Computed values

With DFT (PBEsol), we obtain for Al2MoO6(100) surface [P42/mnm] (d_slab = 9.0 Å) a conduction band minimum below the vacuum level of 6.7 eV.

Calculations on SrCa3Ge2 [Pmc21] with DFT (r2SCAN) yield a hole effective mass (harmonic mean over directions) of 0.406 m₀.

Calculations on SrBi2SnO6 [R3] with DFT (PBEsol) yield a calculated largest energy gap near the Fermi level of 2.830 eV and a calculated occupied-unoccupied gap of 2.830 eV.

Calculations on Pt_{Ga} in wurtzite gallium mononitride (1 of 18 replaced) with DFT (r2SCAN) yield a length of lattice vector a of 3.197 Å, a unit-cell parameter c of 5.217 Å, an avg. dopant–NN distance (4 neighbors) of 2.110 Å and a ΔV_atom/V_atom of 1.528 %.

Calculations on Ga substituting for Si (5-fold site) in Ca2Zn4GeSi3 [C222] (1 in 9) with DFT (PBEsol) yield a substitutional energy of 0.0 eV.

With rev-vdW-DF2, we obtain for a neutral Al-on-Zn antisite (site 2 of 4) in Mg3Zn8Al [Cm] (36-atom cell) a near-Fermi-level density of states (DOS, window half-width ≈ 0.4 eV) of 0.296 states/eV per atom.

Calculations on Ti3MoSi4 [Cmc21] with HISS+SOC yield a calculated electronic band gap of 0.0 eV.

Calculations on Hf4Nb2Al3C3 [C2/c] with DFT (r2SCAN) yield a length of lattice vector a of 9.628 Å, a unit-cell edge length b of 5.562 Å and a unit-cell parameter c of 14.50 Å.

Calculations on LaYFe2CGe2(010) surface [Cm] (d_slab = 10.0 Å) with DFT (r2SCAN) (remark: doubtful) yield an electron work function of 3.8 eV.

With sX-LDA, we obtain for Rb2HOCl(100) surface [P21/m] (d_slab = 12.5 Å) a calculated electronic band gap of 4.4 eV.

With EV93, we obtain for CdAl4SbAs3Se [Pm] a CBM effective mass of 0.14 m₀.

With SevenNet-0+D3(BJ) (machine-learned potential), we obtain for Zr4Se3S [C2] an incompressibility of 124 GPa.

Calculations on V_{Li}[0] (site 3 of 3) in Li7NbO6 [R3] (supercell of 28 atoms) with DFT (r2SCAN) yield a net spin magnetic moment per cell of 1 Bohr magnetons and a highest spin magnetic moment among all atomic sites of 0.257 Bohr magnetons.

Calculations on Sr2Pd2In3(001) surface [C2/m] (d_slab = 7.0 Å) with hybrid DFT (HSE06) (remark: doubtful) yield a near-Fermi-level density of states (DOS, window half-width ≈ 0.2 eV) of 0.615 states/eV per atom.

With optB86b-vdW, we obtain for Co_{Ru} in B2 ruthenium monoaluminide (1 of 16 replaced) a near-Fermi-level density of states (DOS, window half-width ≈ 0.4 eV) of 0.768 states/eV per atom.

Measurements on bulk YbB6 (Pm-3m) find a band gap of 0.3 eV (approximate, between B 2p valence and Yb 5d conduction states). Calculations on ytterbium hexaboride(110) surface [Pm-3m] (d_slab = 14.5 Å) with N12-SX (remark: 4f levels left out) yield a calculated electronic band gap of 0.0 eV.

Calculations on Au4In3Sn3 [P3m1] with PET-OMat-S (machine-learned potential) yield an E_f of -0.2 eV atom⁻¹.

Calculations on VFeSb [P63/mmc] with DFT (PBEsol) yield a near-Fermi-level density of states (DOS, window half-width ≈ 0.4 eV) of 1.388 states/eV per atom and a highest spin magnetic moment among all atomic sites of 0.000 Bohr magnetons.

Calculations on a neutral As vacancy (site 1 of 4) in In4Al3As4Sb3 [R3m] (42-atom cell) with hybrid DFT (HSE06) yield a calculated occupied-unoccupied gap of 0.000 eV.

With DFT (LDA), we obtain for a neutral Sc interstitial in MgYSc2O [P4/mmm] (30-atom cell, from the pure elements) (remark: doubtful: it includes the strain energy of another functional's geometry) an E_form of 2.9 eV.

With HISS+SOC, we obtain for YNi4Sb2(100) surface [P42/mnm] (d_slab = 11.1 Å) (remark: doubtful: it includes the strain energy of another functional's geometry) an E_surf of 1.2 J m-2.

Calculations on VNbO4 [P-421m] with DFT (PBEsol) yield a near-Fermi-level density of states (DOS, window half-width ≈ 0.4 eV) of 0.380 states/eV per atom, an electron spin polarization in an energy window around E_F of 77.43 % and a highest spin magnetic moment among all atomic sites of 1.613 Bohr magnetons.

Calculations on Zr8N2O(010) surface [C2/m] (d_slab = 3.8 Å) with DFT (PBEsol) yield a calculated electronic band gap of 0.0 eV.

With DFT (r2SCAN), we obtain for a neutral Hf vacancy (site 1 of 2) in ScHf2ZrN4 [P2/m] (32-atom cell) a near-Fermi-level density of states (DOS, window half-width ≈ 0.4 eV) of 0.228 states/eV per atom.

Calculations on V_{Nb}[0] in NbNiSn [F-43m] (supercell of 24 atoms) with DFT (PBEsol) yield a near-Fermi-level density of states (DOS, window half-width ≈ 0.4 eV) of 0.727 states/eV per atom.

Calculations on Sc substituting for Hf in Ti2Hf2MoC5 [R-3m] (1 in 8) with r2SCAN+SOC (remark: doubtful: it includes the strain energy of another functional's geometry) yield a substitutional energy of 0.4 eV.

With r2SCAN+SOC, we obtain for Cu2HgSiS2Se2(110) surface [Fmm2] (d_slab = 5.6 Å) (remark: doubtful: it includes the strain energy of another functional's geometry) an E_surf of 0.3 J m-2.

With DFT (r2SCAN), we obtain for a neutral Ca vacancy (16-fold site) in Ca3Pt7Al2 [C2/m] (36-atom cell) a maximum change in position of a host atom of 3.028 Å.

Calculations on LiCaCoH6(110) surface [F-43m] (d_slab = 7.1 Å) with HSEsol yield an IP of 6.7 eV.

Calculations on lutetium oxyselenide(11-20) surface [P63/mmc] (d_slab = 5.6 Å) with DFT (r2SCAN) yield an IP of 5.2 eV.

With vdW-DF2, we obtain for Ge_{O} (next to 1 Zr) in K2NiF4-type Ba2ZrO4 (1 of 20 replaced) a net spin magnetic moment per cell of 2 Bohr magnetons and a highest spin magnetic moment among all atomic sites of 1.258 Bohr magnetons.

Calculations on Ga3Al2As2Sb3 [I-4m2] with SOGGA yield a calculated occupied-unoccupied gap of 0.197 eV.